Simulation summary

At the Boltzmann equation in r2SCAN level, Ca3MgTe4 [Cmmm] shows a relative coherence contribution to the lattice thermal conductivity at 300 K (BTE, r2SCAN) of 5.46 %, a κph anisotropy ratio (max/min, 300 K, r2SCAN-BTE) of 1.13, a minimum over directions of the r2SCAN lattice thermal conductivity (LTC) at 300 K of 3.50 W/(m K), an average relative linewidth ⟨Γ/ω⟩ at 300 K from the r2SCAN phonon Boltzmann equation of 5.01 % and a Tr(κL)/3 at 300 K from DFT (r2SCAN) and the Boltzmann transport equation of 3.73 W/(m K). According to r2SCAN+rVV10, BiZnO3 [R3] has a shear modulus of 38 GPa and an elastic modulus of 104 GPa. At the Boltzmann equation in the hybrid HSE06, with Sr's mass set to 40.1 level, alpha-strontium metasilicate [C2/c, #15] (temperature: 300, mass of: Sr, mass: 40.1) shows an orientationally averaged κph at T = 300 K from the BTE with HSE06 force constants and an artificial mass for one element of 2.81 W/(m K), a largest principal value of the HSE06 BTE lattice thermal conductivity tensor at 300 K after mass substitution on one element of 3.42 W/(m K), a phonon thermal conductivity κph in the lowest-κ direction at 300 K, from the Boltzmann equation with the HSE06 hybrid functional and a modified mass for one element of 2.49 W/(m K), a HSE06 BTE anisotropy factor of κ_lat (max/min over directions) at T = 300 K with the mass of one atomic species changed of 1.37, a mean lattice thermal conductivity κl at 300 K from HSE06 Boltzmann transport, with all elements monoisotopic and one assigned a different mass of 2.82 W/(m K) and a HSE06-BTE average phonon linewidth normalized by frequency at 300 K with mass substitution on one element of 2.78 %. At the Boltzmann equation in the hybrid HSE06 level, sarcopside-type nickel phosphate (remark: without scattering by spins) shows a ratio of maximum to minimum directional lattice thermal conductivity at 300 K from the Boltzmann transport equation with HSE06 of 1.70, a min. principal κL (300 K, BTE, HSE06) of 5.05 W/(m K) and a HSE06 lattice thermal conductivity κ_lat at 300 K, averaged over x, y and z of 7.06 W/(m K). According to r2SCAN, the (11-22) surface of Sc5Si3 [P63/mcm] has an E_vac − EF of 3.49 eV. At the r2SCAN level, Sr2Ga3Si [P-6m2] shows a volume per atom of 24.8 A^3/atom. At the r2SCAN level, Pb3ZrTi2O9 [Pmm2] shows a shear modulus of 44 GPa and an elastic modulus of 113 GPa. According to r2SCAN, Y3Pd2Au3 [P4/mmm, #123] has a calculated VBM–CBM gap of 0.00 eV. At the r2SCAN's bands fitted to HSE06's (with spin-orbit coupling) level, AgZn3InS5 [P1, #1] shows an energy gap Eg of the band structure used, at the HSE06+SOC level of 2.41 eV. At the r2SCAN level, a K5Sb2P2(100) slab [C2/m, #12] shows a surface energy σ of 0.21 J/m2. According to r2SCAN, La4Cu3Bi8 [P-4m2] has a shear modulus of 27 GPa and an elastic modulus of 71 GPa. According to Boltzmann equation in r2SCAN+rVV10, AgMgGaTe3 [Cm, #8] has a relative coherence contribution to the lattice thermal conductivity at 300 K (BTE, r2SCAN) of 3.11 %, a κph anisotropy ratio (max/min, 300 K, r2SCAN-BTE) of 1.50, a lattice contribution to the thermal conductivity along the least conducting axis at 300 K, calculated by solving the BTE with the r²SCAN functional of 1.68 W/(m K), an average frequency-normalised phonon broadening at 300 K from r2SCAN including dispersion interactions of 2.6 % and a Tr(κL)/3 at 300 K from DFT (r2SCAN) and the Boltzmann transport equation of 1.98 W/(m K). According to OFR2, L11 NiCu [R-3m] (remark: the magnetic order is undecided) has a maximum local magnetic moment of 0.21 μB, a Js of 0.00 T, an absolute spin polarisation at the Fermi level of 0.00 % and a min(E_non-FM) − EFM of -1 meV per magnetic atom. According to r2SCAN, TlPr3O6 [Ia-3, #206] (remark: 4f moments left out) has a magnetization M of 0.00 μB per atom. At the r2SCAN level, RuVO4 [Cmmm, #65] shows a D_calc of 5.90 g cm⁻³, an energy above the lowest-energy combination of other phases of 35 meV per atom, a cohesive energy per atom of 5.60 eV per atom and a D(EF) of 0.45 per eV per atom. At the a thermal average over PBEsol's bands (fitted to HSE06's, with spin-orbit coupling) level, chalcopyrite zinc silicon arsenide shows a HSE06 hole conductivity mass m*_cond of 0.381 m₀.